First-principles data

When Cr$_{3}$HfCN$_{3}$ (P4/mmm, tetragonal) is calculated with HSE06, the bulk modulus is 256 GPa. We ran rVV10 on C$_{5}$H$_{8}$O$_{3}$ (C2/c, monoclinic) and found that its bulk modulus is 13 GPa.